Calculations on bond cleavage in BH3* to yield BH2* and H* on Ru(0001) with an acetylacetonate adlayer of 2.5 ligands nm⁻² (1.59 nm² cell, acac: acetylacetonate) with rev-vdW-DF2 (remark: this method missed its lab check on clean surfaces' barriers; the top lies below the separated reactants or products) yield an activation barrier from the adsorbed reactant of 0.31 eV and a reverse activation barrier from the separately adsorbed products of -0.04 eV.
With ωB97M-V//r²SCAN+rVV10, we obtain for the etch step (*Si)SiCl3 + Cl2(g) → *SiCl + SiCl4(g) (Cl2 breaking the last Si-Si back bond; once the site has reacted with 2 HCl) on dimer-reconstructed Si(100)-(2×1) surface with each dimer atom capped by one H (1.18 nm^2 surface supercell) (remark: not checked against measurements; a ligand bridges two atoms, which the equation doesn't show; other bonds change too) a reaction energy (from the separated reactants to the separated products) of -1.20 eV.
Calculations on a Hf atom (in Cl3Hf; bonded to 3 Cl, and to 2 O of the surface) of the adsorbed product of the step HfCl4 → HfCl3* + Cl* on clean (0001) surface of hexagonal La2O3 (adsorbed at an areal density of 0.83/nm²) with PBEsol ΔSCF on r²SCAN+rVV10 geometries (remark: its lab check passed, but had no case like this; its calibration, in a metal, may not carry over; the product may have lower forms; a little less sure, as it converged slowly; less sure for a transition metal in a compound) yield a core-level Hf 4f7/2 binding energy (from the vacuum level of the adsorbate-free surface, calibrated to one measured line) of 20.46 eV.
Calculations on NH3 adsorbed on Si/Ti-terminated Ti5Si3(0001) (cell cross-section 1.44 nm^2) with rev-vdW-DF2 yield a work function (6.3 per nm²) of 2.27 eV and a mean Bader charge per adsorbate (6.3 per nm²) of -0.10 e.
With r²SCAN, we obtain for an H atom (neighbours Zn at 1.65 Å (which has 3 O), Ga at 1.85 Å (3 O); nearest O at 2.50 and 2.54 Å) at an O vacancy holding one H (charge -1; as H on metal; the missing O was bonded to 1 In, 1 Ga and 1 Zn; nearest metals Ga at 1.4 Å, In at 1.8 Å, Zn at 2.2 Å, In at 3.2 Å and Zn at 3.3 Å) in a-InGaZnO (In:Ga:Zn = 4:2:3) (remark: such values missed their lab check, which had only other elements; a learned potential made the glass; it may ionize in a larger cell; metals trap two of the electrons, and in HSE06 such forms are almost never as stable as charge +1) a quadrupole coupling C_Q of ²H of 0.053 MHz and a field-gradient asymmetry η of 0.56.
Calculations on Al-doped polar orthorhombic HfO2 (Pca2₁) with Al on 12.5% of cation sites and charge-compensating vacancies on 3.12% of O sites ((111)-oriented film at -2% biaxial strain, single Hf28Al4O62 special quasirandom structure) with GGA-PBEsol (remark: not checked against measurements; a more distorted form of the stress-free polar phase is lower) yield a mean static permittivity (at fixed strain) of 24.0, a static permittivity normal to the film (at fixed strain) of 26.8, a mean optical permittivity of 4.92, a static permittivity along the long axis a (at fixed strain) of 18.7, a static permittivity along b (at fixed strain) of 24.6 and a static permittivity along the polar axis c (at fixed strain) of 28.7.
With rev-vdW-DF2//r²SCAN+rVV10, we obtain for the etch step CH3F(g) → CH3 (on 1 O) + F (on 1 Ir) (CH3F breaking its C-F bond) on clean IrO2(110) surface (1.20 nm^2 surface supercell) (remark: not checked against measurements; a lower path may exist; a structure isn't fully relaxed) an activation barrier (from the adsorbed state) of 1.29 eV, a transition-state energy (relative to the separated reactants) of 0.40 eV and a reverse barrier of 2.57 eV.
With transition-state theory on rev-vdW-DF2//r²SCAN+rVV10, we obtain for the reaction [C6H4N3]* + Ru(tmm)(CO)3 → [C6H4N3]Ru(tmm)(CO)2* + CO (Ru(tmm)(CO)3 = tricarbonyl(trimethylenemethane)ruthenium) at a full inhibitor layer of benzotriazole (bound by benzotriazole + OH* → C6H4N3* + H2O; 2.1 per nm²), less one molecule per cell, on a-SiO2 (4.1 OH/nm²) (A = 1.45 nm², P = 10 Pa) (remark: not checked against measurements; a lower path may exist; an unconfirmed saddle; one patch of a glass that a learned potential made; the reference layer relaxed to a lower form; the slab has a lower form; with estimated vibrations) a log10 of the net rate per site in s⁻¹, ignoring competing reactions (150 °C) of -18.8, a log10 of the net rate per site in s⁻¹, ignoring competing reactions (250 °C) of -15.3 and a log10 of the net rate per site in s⁻¹, ignoring competing reactions (350 °C) of -13.0.
Calculations on the gas-phase reaction Rh(MeCp)(chd) → Rh(cyclo[CH2CHCHCHCHCH]) + MeCpH (MeCpH: 1-methylcyclopentadiene, chd: 1,3-cyclohexadiene) with CCSD(T)//PBE0-D3(BJ) (remark: not checked against measurements; a ground state's spin is unsure) yield a reaction enthalpy at 298 K of 367.3 kJ/mol.
With rev-vdW-DF2 on r²SCAN+rVV10 geometries, we obtain for one Co atom on a free-standing GaS monolayer missing one S atom from its upper face (remark: the same calculation in r2SCAN+rVV10 missed its lab check) a binding energy (at its deepest site, against the free atom, positive if bound) of 5.15 eV, an energy relative to the free atom (at the transition state for passing through) of -2.16 eV, an energy relative to an adatom on the pristine sheet (at its deepest site) of -2.89 eV and an energy relative to an adatom on the pristine sheet (at the transition state for passing through) of 0.10 eV.
With rev-vdW-DF2//r²SCAN+rVV10, we obtain for the etch step (*F)3(*O)2(*OH)ZrF → the surface without it + ZrF4(g) (ZrF4 leaving; once the site has reacted with 4 HF) on adsorbate-free m-ZrO2(-111) (1.33 nm^2 surface supercell) (remark: not checked against measurements) a reaction energy (to the separated products) of 3.23 eV.
Calculations on the gas-phase oxidative addition Ir(acac)(cod) + SiH4 → IrH(SiH3)(acac)(cod) (acac: acetylacetonate, cod: 1,5-cyclooctadiene) with transition-state theory with Eckart tunneling on ωB97M-V//ωB97X-D3(BJ) (remark: this method missed its lab check on rates; may be far slower at low pressure) yield a log10 of the reaction probability per collision (100 °C, high-pressure limit) of -8.3, a log10 of the reaction probability per collision (200 °C, high-pressure limit) of -7.5, a log10 of the reaction probability per collision (300 °C, high-pressure limit) of -7.0 and a log10 of the reaction probability per collision (400 °C, high-pressure limit) of -6.6.